Formula & Space group & Method & Magnetic moment per atom [μ_B/atom] \\
\hline
Rh$_{4}$Ge$_{2}$SbP & Pm & DFT (r2SCAN) & 0.00 \\
In$_{2}$TeO$_{6}$ & P321 & HSE06+D3 & 0.00 \\
CaCs$_{2}$H$_{2}$F$_{2}$ & I4/mmm & r2SCAN+rVV10 & 0.00 \\
TlSe-type GaInTe$_{2}$ & - & r2SCAN+rVV10 & 0.00 \\
BiPd$_{2}$Y & Fm-3m & DFT (PBEsol) & 0.00 \\
U$_{3}$Tl$_{10}$K$_{2}$O$_{15}$ & Cm & DFT (r2SCAN) & 0.00 \\
Sn$_{2}$RuAc & P2$_{1}$/m & DFT (r2SCAN) & 0.00 \\
CaCsP & R-3m & r2SCAN+rVV10 & 0.00 \\